Crystal & Space group & Method & Result & experiment \\
\hline
Mg2Ti3B2O4 & R-3m & HSE06 & ρ_calc 4.52 g/cm^3 & - \\
AsTe4I & P3m1 & r2SCAN+rVV10 & ρ_calc 5.98 g/cm^3; energy relative to competing phases 51 meV atom⁻¹; E_coh 2.43 eV/atom & - \\
Pt4Sn3Sb2Se3 & R3 & r2SCAN & ρ_calc 10.38 g/cm^3; E_coh 4.36 eV/atom & - \\
cesium lithium phosphide Cs2Li5P2 & P-3m1 & PBEsol & ρ_calc 2.68 g/cm^3; electronic density of states at the Fermi level N(E_F) 0.25 per eV per atom & - \\
TaS & P-6m2 & r2SCAN & ρ_calc 11.53 g/cm^3; energy relative to competing phases 246 meV atom⁻¹; E_coh 6.26 eV/atom; electronic density of states at the Fermi level N(E_F) 0.58 per eV per atom & TaS (phase not stated): density 9.2 g/cm³ \\
Ca2Rh2H5 & P4/mmm & r2SCAN & ρ_calc 5.19 g/cm^3; energy relative to competing phases 8 meV atom⁻¹; E_coh 3.61 eV/atom; electronic density of states at the Fermi level N(E_F) 0.20 per eV per atom & - \\
barium phosphide BaP8 & C2/m & r2SCAN & ρ_calc 3.15 g/cm^3; energy relative to competing phases 108 meV atom⁻¹; E_coh 3.54 eV/atom; electronic density of states at the Fermi level N(E_F) 0.11 per eV per atom & - \\
Sr2PdZnSb2 & P-6m2 & r2SCAN+rVV10 & ρ_calc 6.00 g/cm^3; energy relative to competing phases 80 meV atom⁻¹; E_coh 3.50 eV/atom; electronic density of states at the Fermi level N(E_F) 0.44 per eV per atom & - \\
Ba2P2S6 & P21/c & r2SCAN+rVV10 & ρ_calc 3.44 g/cm^3; energy relative to competing phases -64 meV atom⁻¹; E_coh 4.40 eV/atom & - \\
Ba2IrGa & Amm2 & PBE & ρ_calc 6.75 g/cm^3; energy relative to competing phases -12 meV atom⁻¹; E_coh 3.77 eV/atom; electronic density of states at the Fermi level N(E_F) 0.50 per eV per atom & - \\
platinum zinc germanide Pt2ZnGe3 & Pn-3m & PBEsol & ρ_calc 10.67 g/cm^3; electronic density of states at the Fermi level N(E_F) 0.29 per eV per atom & - \\
ZrNbGa6 intermetallic & P4/mmm & PBEsol & ρ_calc 7.76 g/cm^3; electronic density of states at the Fermi level N(E_F) 0.18 per eV per atom & - \\
cesium scandium hydride CsScH3 & P6_3/mmc & r2SCAN+rVV10 & ρ_calc 2.92 g/cm^3; energy relative to competing phases 230 meV atom⁻¹; E_coh 2.75 eV/atom; electronic density of states at the Fermi level N(E_F) 0.26 per eV per atom & - \\
Rh3InSnTe2 & R-3m & r2SCAN & ρ_calc 9.20 g/cm^3; energy relative to competing phases 171 meV atom⁻¹; E_coh 4.11 eV/atom; electronic density of states at the Fermi level N(E_F) 0.17 per eV per atom & - \\
NbO2Cl & P21/m & r2SCAN+rVV10 & ρ_calc 4.19 g/cm^3; energy relative to competing phases 11 meV atom⁻¹; E_coh 5.97 eV/atom & - \\
KCO2(NO3) & Cm & r2SCAN & ρ_calc 1.93 g/cm^3; E_coh 4.57 eV/atom & - \\
Ca2OsH6 & Fm-3m & r2SCAN & ρ_calc 4.89 g/cm^3; energy relative to competing phases -257 meV atom⁻¹; E_coh 3.63 eV/atom & - \\
CsGaSe2-mC16 & - & r2SCAN+rVV10 & ρ_calc 4.50 g/cm^3; E_coh 3.46 eV/atom & - \\
NaBiCl4 & I41/a & r2SCAN & ρ_calc 3.98 g/cm^3; energy relative to competing phases 58 meV atom⁻¹; E_coh 2.85 eV/atom & - \\
BaCaPt intermetallic & Pnma & r2SCAN & ρ_calc 6.71 g/cm^3; energy relative to competing phases 31 meV atom⁻¹; E_coh 4.00 eV/atom; electronic density of states at the Fermi level N(E_F) 0.32 per eV per atom & - \\
lithium beryllium silicide Li2BeSi & R-3m & r2SCAN & ρ_calc 1.50 g/cm^3; energy relative to competing phases 47 meV atom⁻¹; E_coh 3.08 eV/atom; electronic density of states at the Fermi level N(E_F) 0.10 per eV per atom & - \\
erbium scandium tungsten oxide ErScWO6 & P312 & r2SCAN & ρ_calc 7.60 g/cm^3 & - \\
sodium thallium selenide Na4TlSe & Cmcm & PBE & ρ_calc 3.68 g/cm^3; energy relative to competing phases 31 meV atom⁻¹; E_coh 2.05 eV/atom; electronic density of states at the Fermi level N(E_F) 0.17 per eV per atom & - \\
calcium vanadium oxide CaV2O6 & I4/mmm & r2SCAN & ρ_calc 3.38 g/cm^3; energy relative to competing phases 136 meV atom⁻¹; E_coh 5.84 eV/atom & - \\